Computed values

Formula  Space group  Method  Relative energy vs. Amm2 ordering [meV per atom]
ordered Mg$_{0.25}$Cd$_{0.5}$Zn$_{0.25}$Se  Pm, monoclinic  PBE+D3(BJ)  5.103